First-principles data

| Crystal | Case | Method | Remark | Result |
|---|---|---|---|---|
| isolated He atom on suspended monolayer h-BN with one N monovacancy | the relaxed defect's two sides differ, and one is called the upper, at the transition state for passing through | r²SCAN+rVV10 | - | ω$_{max}$ of the guest (harmonic, fixed sheet) 1143 cm^-1; guest harmonic frequency ω (mode 2 in descending order, sheet held rigid) 572 cm^-1; ν‡ along the reaction coordinate (sheet held fixed) 396 cm^-1 |
| one CO2 molecule on free-standing monolayer h-BN with a triangular nine-atom hole (six B and three N) whose 9 rim atoms each carry one H | at the transition state for passing through | r²SCAN+rVV10 | - | ω$_{max}$ of the guest (harmonic, fixed sheet) 2408 cm^-1; guest harmonic frequency ω (mode 2 in descending order, sheet held rigid) 1348 cm^-1; 3rd highest harmonic vibrational frequency of the guest (sheet fixed) 643 cm^-1; 4th highest normal-mode frequency of the guest in the harmonic, frozen-sheet approximation 616 cm^-1 |
| one O atom on free-standing monolayer 1H-MoS2 with O in place of one S of the upper face | where it lands from above | r²SCAN+rVV10 | - | ω$_{max}$ of the guest (harmonic, fixed sheet) 912 cm^-1; guest harmonic frequency ω (mode 2 in descending order, sheet held rigid) 204 cm^-1; 3rd highest harmonic vibrational frequency of the guest (sheet fixed) 196 cm^-1 |
| single hydrogen atom on a perfect, unsupported monolayer of hexagonal BN | at the transition state for passing through | r²SCAN+rVV10 | bonds of the sheet break open | ω$_{max}$ of the guest (harmonic, fixed sheet) 3057 cm^-1; guest harmonic frequency ω (mode 2 in descending order, sheet held rigid) 1018 cm^-1; harmonic wavenumber of the guest with the sheet held still (3rd highest mode, negative if imaginary) -549 cm-1 |
| one B atom on free-standing pristine monolayer h-BN | at the transition state for passing through | r²SCAN+rVV10 | bonds of the sheet break open; changing places with one of the sheet's atoms may be far easier | ω$_{max}$ of the guest (harmonic, fixed sheet) 1343 cm^-1; guest harmonic frequency ω (mode 2 in descending order, sheet held rigid) 491 cm^-1; 3rd highest harmonic vibrational frequency of the guest (sheet fixed) 264 cm^-1 |
| one Ne atom on free-standing graphene with a divacancy whose 4 rim atoms are replaced by O | at the transition state for passing through | r²SCAN+rVV10 | - | ω$_{max}$ of the guest (harmonic, fixed sheet) 440 cm^-1; guest harmonic frequency ω (mode 2 in descending order, sheet held rigid) 431 cm^-1; ν‡ along the reaction coordinate (sheet held fixed) 215 cm^-1 |
| one Ar atom on free-standing graphene with a ten-atom hole (two fused rings) whose 8 rim atoms each carry one H | at the transition state for passing through | r²SCAN+rVV10 | - | ω$_{max}$ of the guest (harmonic, fixed sheet) 156 cm^-1 |
| one Ar atom on free-standing monolayer h-BN with a single N vacancy | the relaxed defect's two sides differ, and one is called the upper, at the transition state for passing through | r²SCAN+rVV10 | - | ω$_{max}$ of the guest (harmonic, fixed sheet) 320 cm^-1; guest harmonic frequency ω (mode 2 in descending order, sheet held rigid) 300 cm^-1; ν‡ along the reaction coordinate (sheet held fixed) 159 cm^-1 |
| single neon atom on a pristine suspended single-layer 1H-WSe$_2$ membrane | at the transition state for passing through | r²SCAN+rVV10 | - | ω$_{max}$ of the guest (harmonic, fixed sheet) 429 cm^-1; guest harmonic frequency ω (mode 2 in descending order, sheet held rigid) 422 cm^-1 |
| single carbon atom on a suspended single-layer 1H-WS$_2$ membrane with one sulfur atom missing from its upper side | where it lands from above | r²SCAN+rVV10 | - | ω$_{max}$ of the guest (harmonic, fixed sheet) 660 cm^-1; guest harmonic frequency ω (mode 2 in descending order, sheet held rigid) 647 cm^-1; 3rd highest harmonic vibrational frequency of the guest (sheet fixed) 613 cm^-1 |
| isolated H atom on a free-standing pristine graphene sheet | where it lands | r²SCAN+rVV10 | - | ω$_{max}$ of the guest (harmonic, fixed sheet) 2630 cm^-1; guest harmonic frequency ω (mode 2 in descending order, sheet held rigid) 1114 cm^-1; 3rd highest harmonic vibrational frequency of the guest (sheet fixed) 1113 cm^-1 |